Simulation summary

the gas-phase oxidative addition IrCl(CO)2 + CH3CH2I → Ir(C2H5)ClI(CO)2; transition-state theory with Eckart tunneling on ωB97M-V//ωB97X-D3(BJ) (remark: this method missed its lab check on rates; may be far slower at low pressure; backside and radical paths weren't searched); decadic logarithm of the reaction rate constant in cm³ per molecule per second at 100 °C in the high-pressure limit: -16.9; decadic logarithm of the reaction rate constant in cm³ per molecule per second at 200 °C in the high-pressure limit: -16.5; decadic logarithm of the reaction rate constant in cm³ per molecule per second at 300 °C in the high-pressure limit: -16.3; decadic logarithm of the reaction rate constant in cm³ per molecule per second at 400 °C in the high-pressure limit: -16.1
gas-phase oxidative-addition pathway from RhH(CO)3 + PH3 to RhH2(PH2)(CO)3; transition-state theory with Eckart tunneling on r2SCAN-D4//ωB97X-D3(BJ) (remark: the same calculation in ωB97M-V missed its lab check on rates; may be far slower at low pressure); decadic logarithm of the reaction rate constant in cm³ per molecule per second at 100 °C in the high-pressure limit: -12.6; decadic logarithm of the reaction rate constant in cm³ per molecule per second at 200 °C in the high-pressure limit: -12.8; decadic logarithm of the reaction rate constant in cm³ per molecule per second at 300 °C in the high-pressure limit: -12.9; decadic logarithm of the reaction rate constant in cm³ per molecule per second at 400 °C in the high-pressure limit: -13.0
protolytic elimination of HCl from VOCl3 + H2O2 to form VO(OOH)Cl2 in the gas phase; transition-state theory with Eckart tunneling on PW6B95-D3(BJ)//ωB97X-D3(BJ) (remark: the same calculation in ωB97M-V missed its lab check on rates); decadic logarithm of the reaction rate constant in cm³ per molecule per second at 100 °C in the high-pressure limit: -21.5; decadic logarithm of the reaction rate constant in cm³ per molecule per second at 200 °C in the high-pressure limit: -20.0; decadic logarithm of the reaction rate constant in cm³ per molecule per second at 300 °C in the high-pressure limit: -19.0; decadic logarithm of the reaction rate constant in cm³ per molecule per second at 400 °C in the high-pressure limit: -18.2
gas-phase protolysis Pt(CH3)3Cp + HI → Pt(CH3)2CpI + CH4; transition-state theory with Eckart tunneling on r2SCAN-D4//ωB97X-D3(BJ) (remark: the same calculation in ωB97M-V missed its lab check on rates); decadic logarithm of the reaction rate constant in cm³ per molecule per second at 100 °C in the high-pressure limit: -25.5; decadic logarithm of the reaction rate constant in cm³ per molecule per second at 200 °C in the high-pressure limit: -23.1; decadic logarithm of the reaction rate constant in cm³ per molecule per second at 300 °C in the high-pressure limit: -21.5; decadic logarithm of the reaction rate constant in cm³ per molecule per second at 400 °C in the high-pressure limit: -20.4
protolytic elimination of HI from TaI5 + HBr to form TaBrI4 in the gas phase; transition-state theory with Eckart tunneling on PBE0-D3(BJ)//ωB97X-D3(BJ) (remark: the same calculation in ωB97M-V missed its lab check on rates); decadic logarithm of the reaction rate constant in cm³ per molecule per second at 100 °C in the high-pressure limit: -13.9; decadic logarithm of the reaction rate constant in cm³ per molecule per second at 200 °C in the high-pressure limit: -13.8; decadic logarithm of the reaction rate constant in cm³ per molecule per second at 300 °C in the high-pressure limit: -13.7; decadic logarithm of the reaction rate constant in cm³ per molecule per second at 400 °C in the high-pressure limit: -13.6
TaHI4 + AlH3 → TaH2I3 + AlH2I (gas-phase ligand exchange); transition-state theory with Eckart tunneling on PBE0-D3(BJ)//ωB97X-D3(BJ) (remark: not checked against measurements; in ωB97M-V at 300 °C it's limited by collisions, so only an upper bound; overstated, as the saddle lies below the reactants); decadic logarithm of the reaction rate constant in cm³ per molecule per second at 100 °C in the high-pressure limit: -9.4; decadic logarithm of the reaction rate constant in cm³ per molecule per second at 200 °C in the high-pressure limit: -9.3; decadic logarithm of the reaction rate constant in cm³ per molecule per second at 300 °C in the high-pressure limit: -9.3; decadic logarithm of the reaction rate constant in cm³ per molecule per second at 400 °C in the high-pressure limit: -9.3
gas-phase oxidative-addition pathway from IrH(PF3)3 + H2O to IrH2(OH)(PF3)3; transition-state theory with Eckart tunneling on PW6B95-D3(BJ)//ωB97X-D3(BJ) (remark: the same calculation in ωB97M-V missed its lab check on rates; may be far slower at low pressure); decadic logarithm of the reaction rate constant in cm³ per molecule per second at 100 °C in the high-pressure limit: -29.2; decadic logarithm of the reaction rate constant in cm³ per molecule per second at 200 °C in the high-pressure limit: -26.0; decadic logarithm of the reaction rate constant in cm³ per molecule per second at 300 °C in the high-pressure limit: -23.9; decadic logarithm of the reaction rate constant in cm³ per molecule per second at 400 °C in the high-pressure limit: -22.3
the gas-phase ligand exchange WH(CH3)5 + AlH3 → WH2(CH3)4 + AlH2(CH3); transition-state theory with Eckart tunneling on PBE0-D3(BJ)//ωB97X-D3(BJ) (remark: not checked against measurements; in ωB97M-V at 300 °C it's limited by collisions, so only an upper bound; overstated, as the saddle lies below the reactants; the pair may be trapped as a complex); decadic logarithm of the reaction rate constant in cm³ per molecule per second at 100 °C in the high-pressure limit: -9.4; decadic logarithm of the reaction rate constant in cm³ per molecule per second at 200 °C in the high-pressure limit: -9.3; decadic logarithm of the reaction rate constant in cm³ per molecule per second at 300 °C in the high-pressure limit: -9.3; decadic logarithm of the reaction rate constant in cm³ per molecule per second at 400 °C in the high-pressure limit: -9.2
the gas-phase abstraction ScCp2Cl + H → ScCp2 + HCl; transition-state theory with Eckart tunneling on PW6B95-D3(BJ)//ωB97X-D3(BJ) (remark: not checked against measurements); decadic logarithm of the reaction rate constant in cm³ per molecule per second at 100 °C in the high-pressure limit: -15.3; decadic logarithm of the reaction rate constant in cm³ per molecule per second at 200 °C in the high-pressure limit: -14.0; decadic logarithm of the reaction rate constant in cm³ per molecule per second at 300 °C in the high-pressure limit: -13.3; decadic logarithm of the reaction rate constant in cm³ per molecule per second at 400 °C in the high-pressure limit: -12.8
protolytic elimination of HCl from InHCl2 + H2 to form InH2Cl in the gas phase; transition-state theory with Eckart tunneling on PBE0-D3(BJ)//ωB97X-D3(BJ) (remark: the same calculation in ωB97M-V missed its lab check on rates); decadic logarithm of the reaction rate constant in cm³ per molecule per second at 100 °C in the high-pressure limit: -27.3; decadic logarithm of the reaction rate constant in cm³ per molecule per second at 200 °C in the high-pressure limit: -24.0; decadic logarithm of the reaction rate constant in cm³ per molecule per second at 300 °C in the high-pressure limit: -21.8; decadic logarithm of the reaction rate constant in cm³ per molecule per second at 400 °C in the high-pressure limit: -20.3
the gas-phase ligand exchange SiH(CH3)3 + SiCl(CH3)3 → SiHCl(CH3)2 + Si(CH3)4; transition-state theory with Eckart tunneling on PW6B95-D3(BJ)//ωB97X-D3(BJ) (remark: not checked against measurements); decadic logarithm of the reaction rate constant in cm³ per molecule per second at 100 °C in the high-pressure limit: -46.4; decadic logarithm of the reaction rate constant in cm³ per molecule per second at 200 °C in the high-pressure limit: -39.9; decadic logarithm of the reaction rate constant in cm³ per molecule per second at 300 °C in the high-pressure limit: -35.6; decadic logarithm of the reaction rate constant in cm³ per molecule per second at 400 °C in the high-pressure limit: -32.5
protolytic elimination of HBr from WBr5 + H2O2 to form W(OOH)Br4 in the gas phase; transition-state theory with Eckart tunneling on PBE0-D3(BJ)//ωB97X-D3(BJ) (remark: the same calculation in ωB97M-V missed its lab check on rates; strong spin-orbit coupling is left out); decadic logarithm of the reaction rate constant in cm³ per molecule per second at 100 °C in the high-pressure limit: -16.9; decadic logarithm of the reaction rate constant in cm³ per molecule per second at 200 °C in the high-pressure limit: -16.4; decadic logarithm of the reaction rate constant in cm³ per molecule per second at 300 °C in the high-pressure limit: -16.1; decadic logarithm of the reaction rate constant in cm³ per molecule per second at 400 °C in the high-pressure limit: -15.8
gas-phase reaction Mo(N(CH3)2)4 + C6H5OH → Mo(OC6H5)(N(CH3)2)3 + HN(CH3)2, second reactant: a molecular model of a phenolic hydroxyl; surface modeled: an oxidised carbon mask, or a resist; transition-state theory with Eckart tunneling on ωB97M-V//ωB97X-D3(BJ) (remark: not checked against measurements; overstated, as the saddle lies below the reactants); decadic logarithm of the reaction rate constant in cm³ per molecule per second at 100 °C in the high-pressure limit: -14.1; decadic logarithm of the reaction rate constant in cm³ per molecule per second at 200 °C in the high-pressure limit: -14.4; decadic logarithm of the reaction rate constant in cm³ per molecule per second at 300 °C in the high-pressure limit: -14.6; decadic logarithm of the reaction rate constant in cm³ per molecule per second at 400 °C in the high-pressure limit: -14.8
protolytic elimination of HBr from BBr(NH2)2 + NH3 to form B(NH2)3 in the gas phase; transition-state theory with Eckart tunneling on CCSD(T)//ωB97X-D3(BJ) (remark: the same calculation in ωB97M-V missed its lab check on rates; its basis overbinds saddles with such heavy atoms, so the barrier is probably too low); decadic logarithm of the reaction rate constant in cm³ per molecule per second at 100 °C in the high-pressure limit: -17.3; decadic logarithm of the reaction rate constant in cm³ per molecule per second at 200 °C in the high-pressure limit: -16.5; decadic logarithm of the reaction rate constant in cm³ per molecule per second at 300 °C in the high-pressure limit: -15.9; decadic logarithm of the reaction rate constant in cm³ per molecule per second at 400 °C in the high-pressure limit: -15.5
gas-phase protolysis MnCp2 + HCOOH → Mn(HCOO)Cp + CpH; transition-state theory with Eckart tunneling on PBE0-D3(BJ)//ωB97X-D3(BJ) (remark: the same calculation in ωB97M-V missed its lab check on rates; a ground state's spin is unsure); decadic logarithm of the reaction rate constant in cm³ per molecule per second at 100 °C in the high-pressure limit: -12.3; decadic logarithm of the reaction rate constant in cm³ per molecule per second at 200 °C in the high-pressure limit: -12.8; decadic logarithm of the reaction rate constant in cm³ per molecule per second at 300 °C in the high-pressure limit: -13.0; decadic logarithm of the reaction rate constant in cm³ per molecule per second at 400 °C in the high-pressure limit: -13.2
protolytic elimination of HF from Ti(OH)2F2 + H2O to form Ti(OH)3F in the gas phase; transition-state theory with Eckart tunneling on r2SCAN-D4//ωB97X-D3(BJ) (remark: the same calculation in ωB97M-V missed its lab check on rates); decadic logarithm of the reaction rate constant in cm³ per molecule per second at 100 °C in the high-pressure limit: -17.9; decadic logarithm of the reaction rate constant in cm³ per molecule per second at 200 °C in the high-pressure limit: -17.2; decadic logarithm of the reaction rate constant in cm³ per molecule per second at 300 °C in the high-pressure limit: -16.6; decadic logarithm of the reaction rate constant in cm³ per molecule per second at 400 °C in the high-pressure limit: -16.3